Calculated properties

[r²SCAN with HSE06 band edges] BaZn3Sn4O12 (Im-3, No. 204), Ba antisite on the Zn site (Ba_Zn), in the growth limit that most favours this defect: defect formation energy at mid-gap = 2.19 eV
[r²SCAN with HSE06 band edges] BaAl4O7 (Pnma), interstitial Ba, in the growth that favours it most (remark: further charges may be stable): defect formation energy at mid-gap = 0.53 eV
[r²SCAN with HSE06 band edges] SrGeTeO6 (P312, No. 149), Al replacing Ge (Al_Ge), in the growth limit that most favours this defect (remark: further charges may be stable): defect formation energy at mid-gap = 0.55 eV
[r²SCAN+rVV10 with HSE06 band edges] β-V2O5 (P21/m, No. 11), Nb replacing vanadium (Nb_V), Wyckoff position 2e at (0.2, 0.25, 0.4), chemical potentials fixed by the host's decomposition products: defect formation energy at mid-gap = 0.60 eV
[r²SCAN with HSE06 band edges] Ag2CdO4 (I41/a), Eu on Cd's site, in equilibrium with the phases into which the crystal would decompose (remark: further charges may be stable): defect formation energy at mid-gap = -0.72 eV
[r²SCAN+rVV10 with HSE06 band edges] As2TeSe2 (C2/m, No. 12), F replacing Te (F_Te), in the growth limit that most favours this defect: defect formation energy at mid-gap = 1.06 eV
[r²SCAN with HSE06 band edges] Sr2NbN3 (C2/c, No. 15), vacant N site (Va_N), 8f site at (0.17, 0.34, 0.37), most favorable growth conditions for the defect (remark: further charges may be stable): defect formation energy at mid-gap = 0.16 eV
[r²SCAN with HSE06 band edges] Ba5SrO6 (C2/m), Ba on Sr's site, in the growth that favours it most (remark: Its formation energy is below zero at every Fermi level, so either the crystal takes up this defect in bulk, or a competing phase that would limit it isn't listed): defect formation energy at mid-gap = -0.11 eV